| Crystal | Space group | System | Method | Remark | Result |
|---|---|---|---|---|---|
| Ca4SiN4 | P2_1/c | - | HSE06 hybrid DFT | - | lattice thermal conductivity (LTC) along the highest-LTC direction, HSE06-BTE, 300 K 4.21 W/m·K |
| NaGe3P3 | Pmc2_1 | temperature: 300 | HSE06 hybrid DFT | - | lattice thermal conductivity (LTC) along the highest-LTC direction, HSE06-BTE, 300 K 8.77 W/m·K; isotropic average of κl at room temperature in the absence of isotopic disorder (HSE06 Boltzmann transport calculation) 3.88 W/m·K; τ_4ph⁻¹/τ_tot⁻¹ for heat-carrying phonons at room temperature (HSE06, Boltzmann equation) 14.5 %; cutoff MFP giving half of the total lattice thermal conductivity at room temperature by the BTE with the HSE06 hybrid functional 25.3 nm; 300 K lattice thermal conductivity (LTC) along a from the Peierls–Boltzmann equation using HSE06 8.77 W/m·K; κL along b at room temperature (BTE, HSE06) 0.69 W/m·K |
| Cu3MgV4O14 | P1 | temperature: 300 | HSE06 hybrid DFT | without scattering by spins | lattice thermal conductivity (LTC) along the highest-LTC direction, HSE06-BTE, 300 K 2.52 W/m·K; isotropic average of κl at room temperature in the absence of isotopic disorder (HSE06 Boltzmann transport calculation) 2.01 W/m·K; 300 K lattice thermal conductivity (LTC) along a from the Peierls–Boltzmann equation using HSE06 1.97 W/m·K; κL along b at room temperature (BTE, HSE06) 1.83 W/m·K; phonon thermal conductivity along c at room temperature from Boltzmann transport calculations with the HSE06 hybrid functional 2.51 W/m·K |
| chalcopyrite copper aluminium diselenide | - | - | HSE06 hybrid DFT | - | lattice thermal conductivity (LTC) along the highest-LTC direction, HSE06-BTE, 300 K 5.82 W/m·K |